Simulation summary

At the r2SCAN+rVV10 level, the reaction Ga-O + H2S → Ga-SH + H-O of one molecule with one Ga-O bond in Ga2O3 (amorphous) (in the pre-reaction complex at one representative 2.01 Å Ga–O bond, attacked Ga coordinated by 6 O, leaving O by 3 Ga at 107° and 131° to that bond) (remark: a learned potential made the glass; other bonds change too) shows a distance between the attacked Ga and the leaving O of 3.76 Å, a Ga(attacked)–S(molecule) distance of 2.61 Å, a d(S_molecule–H_transferred) of 1.34 Å and a distance between the leaving O and the transferred H of 2.55 Å.